Calculated properties

NaGaTe2 [I-42d] was studied in HSE06, where its calculated band gap equals 2.3 eV. Within HSE06, Ti2CuAl3 [P3m1] is found to have a density of states N(E) averaged over approximately EF ± 0.4 eV of 0.494 states/eV per atom. An As_Bi center in skippenite (Bi₂Se₂Te) [R3̄m] (sublattice concentration 1/14) was studied in r2SCAN+rVV10, where its cell length a equals 4.216 Å, its c equals 29.98 Å, its mean dopant-site bond length (CN = 6) equals 2.909 Å and its per-atom volume change ΔV/V0 equals -0.892 %. Within PBEsol, the (11-20) surface of MgCdS2 [R3m] (4.1 Å film) is found to have an electron affinity of 3.6 eV. B20 PdAl was studied in r2SCAN+rVV10, where its density of states N(E) averaged over approximately EF ± 0.4 eV equals 0.259 states/eV per atom. Within HSE06, YHOS [P2₁/m] is found to have a shortest interatomic distance of 0.966 Å. In experiments on Mo2C (phase not stated), the work function is 4.74 eV. The (112̄0) surface of Mo₂C [R3̄m] (5.9 Å thin film) was studied in r2SCAN, where its E_vac − EF equals 4.0 eV. Within HSEsol, the (100) surface of Pd5Ag4 [I4/mmm] (16.8 Å film) is found to have a density of states N(E) averaged over approximately EF ± 0.2 eV of 0.375 states/eV per atom. Within r2SCAN, the (0 0 1) surface of ZrRh₈Sb₂ [Immm] (12.1 Å thin film) is found to have a mean nearest-neighbor separation of 2.648 Å, a separation of the film's two opposite outermost atomic planes of 10.42 Å and a shortest interatomic distance of 2.609 Å. An atomically thin sheet of HfTeSe₄ was studied in HSE06, where its calculated largest gap near EF equals 1.532 eV and its calculated energy of the lowest unoccupied state relative to the highest occupied state equals 1.532 eV. The (0 0 1) surface of La₉Ga₄ [I4/m] (7.6 Å thin film) was studied in SevenNet-l3i5 (machine-learned potential), where its E_surf equals 0.4 J m-2. In experiments on SiC (P63mc), the band gap is 3.26 eV (4H, below 5 K). 4H-SiC was studied in HSE06, where its calculated largest gap near EF equals 3.140 eV and its calculated energy of the lowest unoccupied state relative to the highest occupied state equals 3.140 eV. Within optB88-vdW, a Bi_Si center (9-fold site) in LaNi₆Si₄ [P6̄m2] (sublattice concentration 1/12) (remark: doubtful: it includes the strain energy of another functional's geometry) is found to have a substitution energy E_sub of 2.7 eV. NbRuP [Pnma] was studied in HSE06 (remark: doubtful: it includes the strain energy of another functional's geometry), where its E_f equals -1.1 eV/atom. A (101̄0)-oriented film of TaAu₅ (t_film ≈ 13 Å, surface ∥ parent {11-20}_hex, Cu replacing the outermost Au) was studied in HSE06, where its calculated band gap equals 0.0 eV. Within r2SCAN+D3(BJ), AuSe6Br2 [P-1] (remark: doubtful: the average over energy may be far from the value at the Fermi level itself, and can even change the other way) is found to have a density of states N(E) averaged over approximately EF ± 0.4 eV of 0.291 states/eV per atom. In₇Ag [P6̄m2] was studied in r2SCAN+SOC (remark: doubtful: it includes the strain energy of another functional's geometry), where its E_f equals 0.1 eV/atom. A neutral V_Al center (site 2 of 5) in ordered AlAs₀.₄Sb₀.₆ [Cm] (relative to the pure elements, supercell of 70 atoms) was studied in HSE06 (remark: doubtful: it includes the strain energy of another functional's geometry), where its defect formation energy equals 4.3 eV. An Y_La center (next to 4 Pd and 8 Si) in La₂PdSi₃ [Fmmm] (sublattice concentration 1/8) was studied in PBEsol, where its substitution energy E_sub equals 0.0 eV. Within PET-OMAD-S (machine-learned potential), Sc₃SeTeS [C2/c] is found to have a volume of 20 Å³ per atom. Ag substituting for Rh in ScRh2Si2 [I4/mmm] (1 in 10) was studied in PBEsol, where its density of states N(E) averaged over approximately EF ± 0.4 eV equals 0.469 states/eV per atom. A Re_Nb center in ilmenite-type LiNbO₃ [R3̄] (sublattice concentration 1/8) was studied in PBEsol, where its substitution energy E_sub equals 5.3 eV. The (1 0 0) surface of LiBaGaP₂ [C2/m] (16.2 Å thin film) was studied in r2SCAN, where its ionization potential (IP) equals 3.3 eV. MnAu₈Cu₂ [C2/m] was studied in r2SCAN, where its E_f equals -0.1 eV/atom.